DFT results

Formula  Symmetry  Case  Theory  N-O bond distance at the defect site [Å]
bixbyite In2O3  Ia-3  Ti incorporated on the In sublattice adjacent to N incorporated on the O sublattice, q = +3, point group C1  PBEsol at r2SCAN's lattice  1.349